compound & space group & case & theory & result \\
\hline
LiBaAs & P-6m2, hexagonal & - & r²SCAN+rVV10 & formation energy -1.1 eV/atom \\
Sr$_2$CuNiN$_2$ & Pmmm, orthorhombic & - & r²SCAN & ρ 5.32 g/cm³; E$_{compound}$ − E$_{competing}$ phases 28 meV atom⁻¹; E$_{coh}$ per atom 4.20 eV/atom \\
LiMgCl$_3$ & P-31m, trigonal & - & HSE06 & calculated direct band gap 6.77 eV \\
350 °C-annealed GaSb with an AlSb content of 40% and zinc doping of 10^20.52 cm⁻³ (growth conditions: 700 °C, anion share 0.6, 10^−3 bar hydrogen) & - & - & VASP (PBEsol with hybrid band edges) & acceptor ionization energy 0.0198 eV; log10 of the solubility limit in cm⁻³ 20.14 \\
C15 NaAu$_2$ & - & - & PBEsol & net magnetic moment μ 0.0 μB per atom \\
LuAlO$_3$ & Pnma, orthorhombic & - & r²SCAN & net magnetic moment μ 0.0 μB per atom \\
Th$_2$Ni$_3$(010) slab & Cmcm, orthorhombic & spin polarization neglected & PBE & work function 3.0 eV \\
KNa$_2$Sc$_2$O$_4$F & R-3m, rhombohedral & - & BEEF-vdW & formation energy -2.8 eV/atom \\
Zr$_2$Ir$_2$Zn(101) slab & Immm, orthorhombic & - & r²SCAN & surface energy γ 1.8 J/m^2 \\
Ba$_2$AuO$_2$I & I4/mmm, tetragonal & - & r²SCAN+rVV10 & formation energy -2.1 eV/atom \\
K$_2$Cu$_{11}$S$_7$ & C2, monoclinic & - & r²SCAN & net magnetic moment μ 0.0 μB per atom \\
PbPtS$_2$ & P42$_1$2, tetragonal & - & r²SCAN & formation energy -0.5 eV/atom \\